DFT results

[r2SCAN] Cu2Pt3Cr in Cmmm: calculated electronic band gap = 0.00 eV
[r2SCAN+rVV10] BiAsO3 in P21/c: first-order pressure coefficient of the electronic gap = -62.1 meV/GPa, calculated band-gap deformation potential dE_g/d ln V = 2.26 eV, bulk modulus = 36.4 GPa
[r2SCAN shifted to the HSE06 gap] UTlSbO6 in Imma: absorption threshold for vertical transitions at α = 1 μm⁻¹ = 4.01 eV, calculated absorption onset relative to the band gap = 0.66 eV, absorption threshold for vertical transitions at α = 10 μm⁻¹ = 4.19 eV, coefficient of direct absorption for 589 nm light = 0.00 per μm, maximum theoretical PV efficiency for a 0.5-micrometer-thick absorber (direct absorption only) = 0.2 %
[r2SCAN+rVV10] Pu2CrK2Se6 in C2/m: Fermi-level DOS including spin-orbit effects = 0.71 per eV per atom